Simulation summary

With DFT (r2SCAN), we obtain for Ga2ZnCu4Ti in P4/mmm, tetragonal a Ti 3d partial density of states at the Fermi level per eV per Ti atom of 1.30, a Cu 3d partial density of states at the Fermi level per eV per Cu atom of 0.092, a Zn 3d partial density of states at the Fermi level per eV per Zn atom of 0.007, a Ga 4s partial density of states at the Fermi level per eV per Ga atom of 0.028 and a Ga 4p partial density of states at the Fermi level per eV per Ga atom of 0.21.

Calculations on CaYAuSn in F-43m with DFT (r2SCAN) yield a Ca 3d partial density of states at the Fermi level per eV per Ca atom of 0.26, an Y 4d partial density of states at the Fermi level per eV per Y atom of 0.51, an Au 5d partial density of states at the Fermi level per eV per Au atom of 0.028, a Sn 5s partial density of states at the Fermi level per eV per Sn atom of 0.016 and a Sn 5p partial density of states at the Fermi level per eV per Sn atom of 0.17.

With DFT (r2SCAN), we obtain for ZrHfAs in Pnma, orthorhombic a Hf 5d partial density of states at the Fermi level per eV per Hf atom of 1.10, a Zr 4d partial density of states at the Fermi level per eV per Zr atom of 0.73, an As 4s partial density of states at the Fermi level per eV per As atom of 0.011 and an As 4p partial density of states at the Fermi level per eV per As atom of 0.077.

With DFT (r2SCAN), we obtain for Ga3Zn2Sc in Cmmm, orthorhombic a Sc 3d partial density of states at the Fermi level per eV per Sc atom of 0.67, a Zn 3d partial density of states at the Fermi level per eV per Zn atom of 0.012, a Ga 4s partial density of states at the Fermi level per eV per Ga atom of 0.039 and a Ga 4p partial density of states at the Fermi level per eV per Ga atom of 0.25.

Calculations on La6AsP5 in C2/m, monoclinic with r2SCAN+rVV10 yield a La 5d partial density of states at the Fermi level per eV per La atom of 0.009, a La 4f partial density of states at the Fermi level per eV per La atom of 0.004, an As 4s partial density of states at the Fermi level per eV per As atom of 0.00, an As 4p partial density of states at the Fermi level per eV per As atom of 0.021 and a P 3p partial density of states at the Fermi level per eV per P atom of 0.016.

Calculations on ReUB4 in Cmmm, orthorhombic with DFT (r2SCAN) yield a U 6d partial density of states at the Fermi level per eV per U atom of 0.13, a U 5f partial density of states at the Fermi level per eV per U atom of 1.34, a Re 5d partial density of states at the Fermi level per eV per Re atom of 0.28 and a B 2p partial density of states at the Fermi level per eV per B atom of 0.052.

Calculations on Bi2RhLa6 in P-62m, hexagonal with r2SCAN+rVV10 yield a La 5d partial density of states at the Fermi level per eV per La atom of 0.94, a La 4f partial density of states at the Fermi level per eV per La atom of 0.083, a Rh 4d partial density of states at the Fermi level per eV per Rh atom of 0.24, a Bi 6s partial density of states at the Fermi level per eV per Bi atom of 0.014 and a Bi 6p partial density of states at the Fermi level per eV per Bi atom of 0.11.

Calculations on InCo4Y7Ge12 in P4/m, tetragonal with DFT (r2SCAN) yield an Y 4d partial density of states at the Fermi level per eV per Y atom of 0.45, a Co 3d partial density of states at the Fermi level per eV per Co atom of 0.89, an In 5s partial density of states at the Fermi level per eV per In atom of 0.016, an In 5p partial density of states at the Fermi level per eV per In atom of 0.12, a Ge 4s partial density of states at the Fermi level per eV per Ge atom of 0.032 and a Ge 4p partial density of states at the Fermi level per eV per Ge atom of 0.21.

With r2SCAN+U, we obtain for MoTi4Ba5O15 in Cmmm, orthorhombic a Ba 5d partial density of states at the Fermi level per eV per Ba atom of 0.004, a Ti 3d partial density of states at the Fermi level per eV per Ti atom of 0.007, a Mo 4d partial density of states at the Fermi level per eV per Mo atom of 0.40 and an O 2p partial density of states at the Fermi level per eV per O atom of 0.017.

With DFT (r2SCAN), we obtain for Ru4CrNb5 in P4/mmm, tetragonal a Nb 4d partial density of states at the Fermi level per eV per Nb atom of 0.52, a Cr 3d partial density of states at the Fermi level per eV per Cr atom of 0.32 and a Ru 4d partial density of states at the Fermi level per eV per Ru atom of 0.45.

With r2SCAN+U, we obtain for Fe2MgBiO6 in R3, rhombohedral a Bi 6s partial density of states at the Fermi level per eV per Bi atom of 0.14, a Bi 6p partial density of states at the Fermi level per eV per Bi atom of 0.012, a Fe 3d partial density of states at the Fermi level per eV per Fe atom of 0.019 and an O 2p partial density of states at the Fermi level per eV per O atom of 0.077.

Calculations on Ni2B in Fddd, orthorhombic with DFT (r2SCAN) yield a Ni 3d partial density of states at the Fermi level per eV per Ni atom of 0.74 and a B 2p partial density of states at the Fermi level per eV per B atom of 0.27.

Calculations on In3Nb2Ta4C3 in C2/c, monoclinic with DFT (r2SCAN) yield a Ta 5d partial density of states at the Fermi level per eV per Ta atom of 0.64, a Nb 4d partial density of states at the Fermi level per eV per Nb atom of 0.81, an In 5s partial density of states at the Fermi level per eV per In atom of 0.004, an In 5p partial density of states at the Fermi level per eV per In atom of 0.12 and a C 2p partial density of states at the Fermi level per eV per C atom of 0.063.

Calculations on ZnAuAg2Ca4 in R-3m, rhombohedral with DFT (r2SCAN) yield a Ca 3d partial density of states at the Fermi level per eV per Ca atom of 0.73, an Ag 4d partial density of states at the Fermi level per eV per Ag atom of 0.036, an Au 5d partial density of states at the Fermi level per eV per Au atom of 0.050 and a Zn 3d partial density of states at the Fermi level per eV per Zn atom of 0.005.

Calculations on Al4AgMg in C2/m, monoclinic with DFT (r2SCAN) yield an Ag 4d partial density of states at the Fermi level per eV per Ag atom of 0.066 and an Al 3p partial density of states at the Fermi level per eV per Al atom of 0.29.

With DFT (r2SCAN), we obtain for Ag4Mg2YLa in R-3m, rhombohedral a La 5d partial density of states at the Fermi level per eV per La atom of 1.77, a La 4f partial density of states at the Fermi level per eV per La atom of 0.12, an Y 4d partial density of states at the Fermi level per eV per Y atom of 1.61 and an Ag 4d partial density of states at the Fermi level per eV per Ag atom of 0.056.